First-principles data

formula & system & functional & remark & out-of-plane IR intensity per cell [km/mol] \\
\hline
hydroxylated m-HfO2(-111) (2.3 terminal OH and 2.3 μ-OH per nm²) & band of the Si-O stretch of O bonded to Hf and Si (one mode per cell) at the reacting site after the step O-H* + Si2Cl6 → O-Si(SiCl3)Cl2* + HCl (SiCl3 = trichlorosilyl), cell area 1.3 nm² & rev-vdW-DF2 & not checked against measurements; the product may have lower forms & 82 \\
hydroxylated α-Al2O3(0001), with 15.3 bridging OH per nm² & band of the C-C stretch of CH bonded to two C and Hf (mixed with the bend of CH bonded to two C and Hf; C-C stretch of CH3 bonded to C; the highest in wavenumber of 4 such; one mode per cell) at the reacting site after the step O-H* + Hf(MeCp)2Me(OMe) → O-Hf(MeCp)2(OMe)* + CH4, 1.4 nm² cell & rev-vdW-DF2 & not checked against measurements; the product may have lower forms & 0.1 \\